{"compound": "SrNiPt", "space_group": "P63/mmc", "method": "r2SCAN", "field gradient Vzz (Pt) [×10²¹ V/m²]": 5.08, "field gradient's asymmetry (Pt)": 0.00}
{"compound": "Rb2IrH7", "space_group": "C2/c", "method": "r2SCAN", "field gradient Vzz (Ir) [×10²¹ V/m²]": -16.8, "field gradient's asymmetry (Ir)": 0.30}
{"compound": "S3Sb3Se", "space_group": "P-1, no. 2", "method": "HSE06 with spin–orbit coupling", "undoped Seebeck coefficient (best conducting, 300 K) [μV/K]": -3}
{"compound": "Co5IrNi6", "space_group": "Immm, no. 71", "method": "r2SCAN", "field gradient Vzz (Ir) [×10²¹ V/m²]": -5.05, "field gradient's asymmetry (Ir)": 0.29, "quadrupole coupling size (Ir) [MHz]": 99.7, "highest NQR line (Ir) [MHz]": 50.5}
{"compound": "C4Mg3O12Sr", "space_group": "R32, no. 155", "system": "for T = 300 K", "method": "r2SCAN", "lattice thermal conductivity (a) [W/(m K)]": 4.0, "lattice thermal conductivity (b) [W/(m K)]": 4.0, "lattice thermal conductivity (c) [W/(m K)]": 4.0}
{"compound": "Sr2InNbO6", "space_group": "P21/c", "system": "Ti on Nb's site, in the growth that favours it most", "method": "r²SCAN with HSE06 band edges", "remark": "further charges may be stable", "formation energy with Fermi level at valence band top (charge 0) [eV]": 1.49, "formation energy with Fermi level at valence band top (charge -1) [eV]": 2.65}
{"compound": "CoCr3Ir4", "space_group": "I4/mmm, no. 139", "method": "r2SCAN", "field gradient Vzz (Co) [×10²¹ V/m²]": -1.82, "quadrupole coupling size (Co) [MHz]": 18.5, "highest NQR line (Co) [MHz]": 3.96, "field gradient Vzz (Ir) [×10²¹ V/m²]": 9.29, "field gradient's asymmetry (Ir)": 0.01}
{"compound": "MgZn2N2", "space_group": "P-3m1", "system": "O on N's site, in equilibrium with the phases into which the crystal would decompose", "method": "r²SCAN with HSE06 band edges", "remark": "further charges may be stable", "formation energy with Fermi level at valence band top (charge +1) [eV]": 0.15}
{"compound": "BaBi2CuPt", "space_group": "P21/m, no. 11", "method": "r²SCAN+rVV10", "elastic constant (C46) [GPa]": 9.6}
{"compound": "IrPtGa2", "space_group": "P4/mmm", "system": "193Ir Mössbauer spectrum", "method": "r2SCAN", "quadrupole splitting (Ir) [mm/s]": 2.55, "field gradient Vzz (Ir) [×10²¹ V/m²]": 16.5, "field gradient's asymmetry (Ir)": 0.00}
{"compound": "h-BN", "space_group": "P63/mmc", "system": "C on N's site next to a vacancy of N", "method": "HSE06", "remark": "shallow levels aren't counted", "highest stable charge [e]": 1, "lowest stable charge [e]": -2}
{"compound": "Bi2In2Se5", "space_group": "P-3m1, no. 164", "system": "negative charge carriers (e⁻)", "method": "HSE06 with spin–orbit coupling", "highest power factor over relaxation time (300 K) [×10¹⁰ W/(m K² s)]": 3.2}